When Lu₂CBi (P6₃/mmc) is calculated with DFT (r2SCAN), the E_f is -0.75 eV per atom. We ran r2SCAN+rVV10 on ordered Ga₀.₅Al₀.₅Bi (I-42d) and found that its E_f is 0.02 eV per atom.